Calculated properties

AlIrNbLi (F-43m) was studied in GGA-PBEsol, where its lowest Γ-point phonon frequency excluding acoustic modes (imaginary reported as negative) equals 197.4 1/cm. B2NP (Pmma) was studied in PET-MAD-S 1.6+D3(BJ) (machine-learned potential), where its lowest Γ-point phonon frequency excluding acoustic modes (imaginary reported as negative) equals 53.44 1/cm. C28H24N2O4S4 (P-1) (pressurized to 1 GPa) was studied in PET-MAD-S 1.6+D3(BJ) (machine-learned potential), where its lowest Γ-point phonon frequency excluding acoustic modes (imaginary reported as negative) equals 49.87 1/cm. ordered HfSe0.75S0.25 (C2) was studied in GGA-PBEsol, where its lowest Γ-point phonon frequency excluding acoustic modes (imaginary reported as negative) equals 105.1 1/cm. ordered Ge0.75Si0.25 (P2_1/m) ((001) in-plane biaxial strain of +2%, no out-of-plane cell relaxation) was studied in GGA-PBEsol, where its lowest Γ-point phonon frequency excluding acoustic modes (imaginary reported as negative) equals 54.82 1/cm. Within SevenNet-l3i5 (machine-learned potential), Ag7LuO12 (Im-3) is found to have a lowest Γ-point phonon frequency excluding acoustic modes (imaginary reported as negative) of -83.41 1/cm. V2Mn (I4/mmm) was studied in DFT-LDA, where its lowest Γ-point phonon frequency excluding acoustic modes (imaginary reported as negative) equals 228.6 1/cm. Ni5Li (Cmmm) was studied in MACE-MPA-0 (machine-learned potential), where its lowest Γ-point phonon frequency excluding acoustic modes (imaginary reported as negative) equals 165.3 1/cm. Within PET-OMAD-S (machine-learned potential), ordered Mg0.75Zn0.25Se0.5Te0.5 (Pmm2) is found to have a lowest Γ-point phonon frequency excluding acoustic modes (imaginary reported as negative) of 44.74 1/cm. Cd2SnSTe2 (C2/m) was studied in MACE-MPA-0 (machine-learned potential), where its lowest Γ-point phonon frequency excluding acoustic modes (imaginary reported as negative) equals -70.92 1/cm. CoMoGe (Pnma) was studied in PET-OMat-S (machine-learned potential), where its lowest Γ-point phonon frequency excluding acoustic modes (imaginary reported as negative) equals 111.5 1/cm. Within SevenNet-l3i5 (machine-learned potential), Cu7MgO8 (Cm) (remark: doubtful: it relaxed to a cell whose proportions differ from the given one's by over 8%) is found to have a lowest Γ-point phonon frequency excluding acoustic modes (imaginary reported as negative) of 21.99 1/cm. Co3PdMn2 (Amm2) was studied in PET-OMat-S (machine-learned potential), where its lowest Γ-point phonon frequency excluding acoustic modes (imaginary reported as negative) equals 102.0 1/cm. Within DFT-LDA, Hf2Sn (P63/mmc) is found to have a lowest Γ-point phonon frequency excluding acoustic modes (imaginary reported as negative) of 53.58 1/cm. Within GGA-PBEsol, CdRu3Ta8 (P4/mmm) is found to have a lowest Γ-point phonon frequency excluding acoustic modes (imaginary reported as negative) of 42.63 1/cm. Sr2Rh4NiP3 (P-4m2) was studied in MACE-MPA-0 (machine-learned potential), where its lowest Γ-point phonon frequency excluding acoustic modes (imaginary reported as negative) equals 53.97 1/cm. Sr2Ge3O8 (C2/m) was studied in MACE-MPA-0 (machine-learned potential), where its lowest Γ-point phonon frequency excluding acoustic modes (imaginary reported as negative) equals 22.97 1/cm. Within SevenNet-0 (machine-learned potential), Ga3Na4Ge (Pmm2) is found to have a lowest Γ-point phonon frequency excluding acoustic modes (imaginary reported as negative) of 27.02 1/cm. ordered Mg0.5Cd0.5InCl3 (R3) was studied in PET-OMAD-S (machine-learned potential), where its lowest Γ-point phonon frequency excluding acoustic modes (imaginary reported as negative) equals 22.90 1/cm. Ni2PtCo3 (I4_1/amd) was studied in EAM (force field), where its lowest Γ-point phonon frequency excluding acoustic modes (imaginary reported as negative) equals 75.25 1/cm. Within GGA-PBEsol, ordered W0.0625Mo0.9375 (Pm-3m) is found to have a lowest Γ-point phonon frequency excluding acoustic modes (imaginary reported as negative) of 125.5 1/cm. Within GGA-PBEsol, CaGe3Te4 (Pm) is found to have a lowest Γ-point phonon frequency excluding acoustic modes (imaginary reported as negative) of 25.24 1/cm, a photon energy at which the absorption coefficient reaches 10 μm⁻¹ of 0.841 eV, a reflectance R at λ = 589 nm of 61.76 %, a real refractive index (589 nm) of 3.863, a 589 nm extinction coefficient of 4.093 and a real refractive index (193 nm) of 1.248. Within DFT-LDA, CoPd2Re (I4/mmm) is found to have a lowest Γ-point phonon frequency excluding acoustic modes (imaginary reported as negative) of 44.26 1/cm. Within rVV10, C14H20CuF12N2O2 (P2/c) (pressurized to 1.5 GPa) is found to have a lowest Γ-point phonon frequency excluding acoustic modes (imaginary reported as negative) of 34.92 1/cm.